First-principles data

According to DFT (PBEsol), Zn₄CdS₃Te₂ (space group P1) has a volume of 23.3 Å³/atom.
At the r2SCAN meta-GGA level, LaYO₂H₂ (space group P-4m2) shows a lattice constant a of 3.858 Å, a lattice constant c of 11.03 Å, a density of 5.295 g/cm³ and a mean distance to the nearest neighbour of 2.355 Å.
At the PET-OMat-S (machine-learned potential) level, K₂RhO₂F (space group P-3m1) shows a shear modulus (Hill average) of 46.97 GPa, a Young's modulus (Hill average) of 118.4 GPa, an elastic constant C11 of 163.3 GPa, an elastic constant C12 of 42.34 GPa, an elastic constant C13 of 50.34 GPa and an elastic constant C33 of 130.5 GPa.
At the DFT-LDA level, Al3As2N (space group Cmc21) shows a hole mass (harmonic mean over directions) of 0.491 m_e and an energy of mixing from AlN and AlAs in the P63mc structure of 122.6 meV/atom.
At the optB88-vdW level, 3R-indium monoselenide (remark: doubtful: the gap is so narrow that the bands may be crossed or inverted) shows a calculated band gap of 0.08 eV. As measured, it has a band gap of 1.32 eV (rhombohedral, indirect).
According to HSE06 hybrid DFT, Ta2WMo3 (space group Amm2) (remark: doubtful: it includes the strain energy of another functional's geometry) has a formation energy of -0.09 eV/atom.
According to DFT (PBEsol), CdZn5Se2Te4 (space group P3m1) (remark: without LO-TO splitting) has a highest zone-center phonon of 228 cm-1.
At the DFT-LDA level, GeSb2Se2Te2 (space group R-3m) (-2% biaxial strain in the (10-10) plane) shows a volume of 25.6 Å³/atom.